Sr₃GaSb₃ (Cmce, No. 64), spin-unpolarized | r²SCAN | density 4.82 g/cm³ | atomization energy per atom 3.33 eV per atom [experiment: Sr3GaSb3 (monoclinic, P21/c): density = 4.92 g/cm³ (from X-ray cell)]
Na4MgWO6 (P-1) | HSE06 | calculated band gap Eg 4.92 eV